We ran PBEsol+DMFT on a (110) film of MoMnAs (about 8 Å thick (on the ordered crystal's own axes), with Cr for the outermost Mn) and found that its largest lasting moment of a d shell in the paramagnet is 1.620 μB and its largest instantaneous moment of a d shell is 2.507 μB.
When the (100) surface of Fe₂MnNi [I4/mmm] (6.9 Å thick layer) is calculated with PBEsol+DMFT, the largest lasting moment of a d shell in the paramagnet is 3.642 μB and the largest instantaneous moment of a d shell is 3.772 μB.
We ran PBEsol+DMFT on FeNb₂ [I4/mmm] and found that its largest lasting moment of a d shell in the paramagnet is 0.852 μB, its largest instantaneous moment of a d shell is 1.940 μB and its mass enhancement of the quasiparticles is 1.953.
We ran PBEsol+DMFT on Ga₄Ni₃Y₂Zn [P4̄m2] and found that its largest lasting moment of a d shell in the paramagnet is 0.106 μB and its largest instantaneous moment of a d shell is 1.013 μB.